DFT results

DFT-r2SCAN gives the recoil ejection of NH3 from the surface of clean TiN(100) surface after addition of 11.2 H/nm² (outward momentum normal to the surface imparted to the entire NH3 moiety, attached via 1 N–Ti bond with its N lying 0.49 Å beneath the topmost atom, 0.71 nm² simulation cell, 0 K) a length of its N-Ti bond to the surface (before the kick) of 2.26 Å, a mean N-H bond length within the group (before the kick) of 1.03 Å, a total Bader charge of the group (before the kick) of 0.00 e, a Bader charge of the kicked N (before the kick) of -1.34 e and a mean Bader charge of the Ti bonded to it (before the kick) of 1.73 e.